| crystal | system | theory | remark | result |
|---|---|---|---|---|
| H elimination from adsorbed Si₂H₆ to adsorbed SiH₃SiH₂ on Si-terminated IrSi(011) (lattice axes b < a < c) carrying 7.6 preadsorbed Si/nm² | 1.57 nm² cell | harmonic transition-state theory on RPBE//rev-vdW-DF2 | - | log10 kb (s⁻¹ per site, unit coverages) at 300 °C 2.2; log10 of the reaction probability per gas-surface collision at 300 °C -8.0 |
| SiH₂I₂* dissociating to SiH₂I* + I* on Ni/Si-terminated NiSi(111) at 1.9 Me-amd/nm² | 1.54 nm² cell, Me-amd: N,N'-dimethylacetamidinate | harmonic transition-state theory on RPBE//rev-vdW-DF2 | the layer rearranges into a higher form than its reference, and a lower one may exist; the saddle has no imaginary mode on a rigid slab; the search may have missed a lower arrangement of the layer; the barrier may be too low, as DFT didn't follow the whole path; may be too fast, as any rise to the separated fragments isn't counted | log10 kb (s⁻¹ per site, unit coverages) at 300 °C 1.6 |
| SiH₂I₂* → SiH₂I* + I* on Co-precovered Co/Si-terminated CoSi(100) (20.5 Co/nm²) | 1.17 nm² cell | harmonic transition-state theory on RPBE//rev-vdW-DF2 | an adsorbed state may be short-lived; further bonds break past the saddle | log10 kb (s⁻¹ per site, unit coverages) at 300 °C -9.2 |